Computed values

fifth transition state in the aqueous cleavage of the Si-C bond of SiF3-CH2SiH3 (a cluster model of SiC or SiCO) by NH2O⁻, 3 further explicit waters, etchant at 1 mol/L, associative path; at this point: Si-C breaks and H transfer by ωB97M-V/SMD//B3LYP-D4 => Si-C Wiberg bond order (bond to the leaving group) 0.25, intrinsic atomic orbital charge on the central Si 1.92 e, intrinsic atomic orbital charge on the leaving C -1.11 e
first intermediate in the aqueous cleavage of the Si-C bond of SiF3-CH2Si(OH)3 (a cluster model of SiC or SiCO) by HF2⁻, 3 further explicit waters, etchant at 1 mol/L, associative path; at this point: adduct by ωB97M-V/SMD//B3LYP-D4 => Si-C Wiberg bond order (bond to the leaving group) 0.76, intrinsic atomic orbital charge on the central Si 1.96 e, intrinsic atomic orbital charge on the leaving C -1.20 e